Formula; Space group; System; Theory; Result
zinc-blende BP; F-43m; F on P's site, charge +1, 1 unpaired electron, F relaxed off the site; r2SCAN; "interatomic distance between F and the closest of the boron atoms neighboring it or its unrelaxed position 1.47 angstrom; radial force constant for the shortest F–B contact (counting B atoms neighbouring F or its unrelaxed site) 13.0 eV/Å²; 2nd shortest F–B distance, counting neighbors of F and of its unrelaxed position 2.47 angstrom; F–B stretching force constant for the 2nd nearest B atom among the neighbors of F and of its initial site -0.3 eV/Å²; distance r(F–B) to the 3rd–4th nearest B (counting atoms neighbouring F or its initial position) 2.51 angstrom; longitudinal spring constant between fluorine and its 3rd through 4th nearest boron atoms among the neighbors of its relaxed and initial positions 0.0 eV/Å²"
cubic boron arsenide; F-43m; point defect F_As, charge state -1, 1 unpaired electron, off-center F; r2SCAN; "interatomic distance between F and the closest of the boron atoms neighboring it or its unrelaxed position 1.39 angstrom; radial force constant for the shortest F–B contact (counting B atoms neighbouring F or its unrelaxed site) 23.6 eV/Å²; length of each of the 2nd through 4th shortest F–B contacts, counting neighbors of F and of its unrelaxed position 2.65 angstrom; radial force constant for the 2nd to 4th shortest F–B contacts (counting B atoms neighbouring F or its unrelaxed site) 1.0 eV/Å²"